| Crystal | System | Theory | Remark | Length of the new Si-F bond in the product [Å] |
|---|---|---|---|---|
| (2×1)-reconstructed Si(100) carrying one Cl on every dimer atom | etch step (*Si)2SiCl2 + F(g) → (*Si)SiCl2F + *Si• (F• breaking the Si-Si back bond; once the site has reacted with 1 Cl2), in-plane supercell area: 1.18 nm2 | r2SCAN+rVV10 | includes the strain of a crowded layer; the path was followed in a higher electronic state | 1.60 |